tetragonal La3 O12 V4 in No. 131 by r2SCAN → volume 11.9 Å³ per atom
tetragonal Cs1 Ni1 O2 in No. 122 by the RPA on the spins' coupling (on r²SCAN+U's orbitals) → lead of parallel spins by the RPA -290 meV per magnetic atom, coupling across one anion by the RPA -72.4 meV
rhombohedral C1 Mn2 Zn1 in No. 166 by r2SCAN → shear modulus 83 GPa, Young's modulus 207 GPa
orthorhombic RuO3 (ruthenium trioxide) in No. 40 by r²SCAN+rVV10 → largest atomic moment 0.51 μB, magnetisation 0.00 T, lead of parallel spins over the best other order -101 meV per magnetic atom
Mn2GaSi in P4/mmm by r2SCAN → volume 13.0 Å³ per atom
InC2 in P42/mmc by r²SCAN+rVV10 → density 3.66 g/cm³, energy above competing phases 1068 meV/atom, cohesive energy 4.95 eV/atom, states at Fermi level 0.13 per eV per atom
orthorhombic Cu1 Fe1 O5 Y2 in No. 31 by r²SCAN+U → magnetic moment 0.00 μB per atom
monoclinic Au2 O5 Pb1 in No. 15 by r²SCAN+rVV10 → volume 12.7 Å³ per atom
monoclinic Co4 Pt1 Rh1 in No. 5 by r2SCAN → magnetic moment 1.50 μB per atom
monoclinic O4 Re1 Ru1 in No. 4 by r2SCAN → magnetic moment 0.00 μB per atom
monoclinic Mg1 Se4 V2 in No. 15 by HSE06+D3 → calculated least direct gap 0.90 eV, density 5.28 g/cm³
FeCo2Pd2Pt in Amm2 by r2SCAN → bulk modulus 195 GPa